Simulation summary

the reaction Ru(acac)2(CO)2* → Ru(acac)2(CO)* + CO* on Ru(10-15) precovered with 5.9 CO per nm² (1.69 nm² cell, acac: acetylacetonate) was studied in harmonic transition-state theory on rev-vdW-DF2 (remark: this method missed its lab check on clean surfaces' barriers; may be too fast, as any rise to the separated fragments isn't counted), where its log10 of the forward rate constant in s⁻¹ (200 °C) equals 12.3, its log10 of the forward rate constant in s⁻¹ (300 °C) equals 12.4 and its log10 of the forward rate constant in s⁻¹ (400 °C) equals 12.4.
direct dissociation of CO* to adsorbed C and adsorbed O over Rh(100) was studied in harmonic transition-state theory on r²SCAN+rVV10//rev-vdW-DF2 (remark: the same calculation in rev-vdW-DF2 missed its lab check on barriers), where its log10 of the forward rate constant in s⁻¹ (200 °C) equals -8.7, its log10 of the forward rate constant in s⁻¹ (300 °C) equals -5.1, its log10 of the forward rate constant in s⁻¹ (400 °C) equals -2.5, its log10 of the backward rate constant in s⁻¹ (300 °C, per site at unit coverages) equals -4.5 and its log10 of the reaction probability per collision from the gas (300 °C) equals -0.9.
Within harmonic transition-state theory on rev-vdW-DF2, Ir(Me-amd)(CO)2(ads) → Ir(CH3NC(CH3)NCH2)(CO)2(ads) + H(ads) on the Ir(111) surface precovered with 5.6 CO per nm² (1.61 nm² cell, Me-amd: N,N'-dimethylacetamidinate) (remark: this method missed its lab check on clean surfaces' barriers; may be too fast, as any rise to the separated fragments isn't counted) is found to have a log10 of the forward rate constant in s⁻¹ (200 °C) of 2.9, a log10 of the forward rate constant in s⁻¹ (300 °C) of 4.3 and a log10 of the forward rate constant in s⁻¹ (400 °C) of 5.4.
Within harmonic transition-state theory on rev-vdW-DF2, the loss of one F atom from adsorbed MoO2F2 to the Mo(110) surface, leaving MoO2F* and F*, at an oxygen precoverage of 10.7 atoms per nm² (1.12 nm² cell) (remark: this method missed its lab check on clean surfaces' barriers; the layer rearranges into a higher form than its reference, and a lower one may exist; the layer has a lower arrangement that the search missed) is found to have a log10 of the forward rate constant in s⁻¹ (200 °C) of 10.2, a log10 of the forward rate constant in s⁻¹ (300 °C) of 10.6 and a log10 of the forward rate constant in s⁻¹ (400 °C) of 10.9.